r²SCAN predicts that an Y-on-Ti substitution (YTi) in tetragonal barium metatitanate in P4mm (remark: the perfect host is probably unstable at 0 K) has a Bader charge of the Y atom (defect charge -1) of 2.17 e.
r²SCAN gives Y on Ge's site in zinc-blende GeSi in F-43m (remark: this charge state isn't settled) a Bader charge of the Y atom (defect charge +1) of 1.65 e.
r2SCAN+rVV10 predicts that a top Y atom (originally bonded to 8 F) carrying 2 Me2amd (the surface has 2 F fewer; Me2amd = N,N'-dimethylacetamidinate) on YF₃ (010) surface (surface area of 1.66 nm² per cell) (remark: a state may be metastable) has a Bader charge of the Y atom of 2.35 e, a total Bader charge of the ligands of -1.32 e, an outward displacement of the Y atom of 0.04 Å, a length of the Y atom's shortest bond to the surface of 2.25 Å and a number of the Y atom's remaining bonds to the surface of 6.
r²SCAN gives an Y-on-Pb substitution (YPb) in ordered PbZr₀.₅Ti₀.₅O₃ in R3m (substitutional site 3a, coordination number 9 with O ligands, mean bond length at the site 2.77 Å) a Bader charge of the Y atom (defect charge +1) of 2.27 e.